DFT results

r2SCAN predicts that LaCu4Ag [F-43m] has a magnetic moment per atom of 0.00 Bohr magnetons per atom.

r²SCAN+rVV10 gives LaSbOSe2 [P4/nmm] a magnetic moment per atom of 0.00 Bohr magnetons per atom.

r2SCAN predicts that niobium diiodide [F-43m] has a magnetic moment per atom of 0.00 Bohr magnetons per atom.

r2SCAN predicts that YPtSn [P-62m] has a magnetic moment per atom of 0.00 Bohr magnetons per atom.

r2SCAN gives LiLu2Pt [Fm-3m] a magnetic moment per atom of 0.00 Bohr magnetons per atom.

r2SCAN predicts that c-zirconium(IV) nitride [I-43d] has a magnetic moment per atom of 0.00 Bohr magnetons per atom.

r2SCAN gives phosphorus pentoxide [Fdd2] a magnetic moment per atom of 0.00 Bohr magnetons per atom.

r²SCAN+D4 predicts that GaTeBr [Pnnm] has a magnetic moment per atom of 0.00 Bohr magnetons per atom.

r²SCAN+rVV10 gives cryolite-type sodium yttrium chloride a magnetic moment per atom of 0.00 Bohr magnetons per atom.

r²SCAN+rVV10 gives Ra3Ir4Sn4 [I-43m] a magnetic moment per atom of 0.00 Bohr magnetons per atom.

r2SCAN gives KSrYF6 [Imm2] a magnetic moment per atom of 0.00 Bohr magnetons per atom.

r²SCAN+rVV10 gives BaBi2O6 [P-31m] a magnetic moment per atom of 0.00 Bohr magnetons per atom.

r²SCAN+rVV10 gives K3TlI4 [Pm-3m] a magnetic moment per atom of 0.00 Bohr magnetons per atom.

PBE predicts that CsBa4Pt5 [Cmcm] has a magnetic moment per atom of 0.00 Bohr magnetons per atom.

r2SCAN predicts that BaPoO3 [R-3] has a magnetic moment per atom of 0.00 Bohr magnetons per atom.

r2SCAN predicts that ZnAl8As9 [I-4m2] has a magnetic moment per atom of 0.00 Bohr magnetons per atom.

r2SCAN predicts that YAcUO6 [P3m1] has a magnetic moment per atom of 0.00 Bohr magnetons per atom.

r2SCAN gives Tl2Cu9Se6 [P2_1/m] a magnetic moment per atom of 0.00 Bohr magnetons per atom.

r2SCAN predicts that Tl2CuRhCl6 [I4/m] has a magnetic moment per atom of 0.00 Bohr magnetons per atom.

r2SCAN predicts that C15 ZrCo2 has a magnetic moment per atom of 0.68 Bohr magnetons per atom.

r2SCAN gives NbRuAs [Ima2] a magnetic moment per atom of 0.03 Bohr magnetons per atom.

r²SCAN+rVV10 predicts that La2CdSe4 [I-42d] has a magnetic moment per atom of 0.00 Bohr magnetons per atom.

r²SCAN+rVV10 gives TlCu3S2 [P-3m1] a magnetic moment per atom of 0.00 Bohr magnetons per atom.

r2SCAN predicts that KBa2NbO5 [I4/mcm] has a magnetic moment per atom of 0.00 Bohr magnetons per atom.

PBEsol gives LaAgPb [P6_3mc] a magnetic moment per atom of 0.00 Bohr magnetons per atom.

r2SCAN predicts that BaOs2AsP [P4/mmm] has a magnetic moment per atom of 0.00 Bohr magnetons per atom.

r²SCAN+rVV10 predicts that zirconium nitride fluoride [P2_1/m] has a magnetic moment per atom of 0.00 Bohr magnetons per atom.

r2SCAN predicts that BaAcAl6H [Pm] has a magnetic moment per atom of 0.00 Bohr magnetons per atom.

r2SCAN predicts that ScRe2SiC [Cmcm] has a magnetic moment per atom of 0.00 Bohr magnetons per atom.

r²SCAN+rVV10 predicts that barium imide [Pnma] has a magnetic moment per atom of 0.00 Bohr magnetons per atom.

r²SCAN+rVV10 gives Y2GaTaO7 [Imma] a magnetic moment per atom of 0.00 Bohr magnetons per atom.

optB86b-vdW predicts that 4Hc-TaSe2 [P63mc] has a magnetic moment per atom of 0.00 Bohr magnetons per atom.